Computed values

When Al₂Co₄CrFe (R3̄m, No. 166) is calculated with r2SCAN, the average Co 2p3/2 screening shift is -0.05 eV.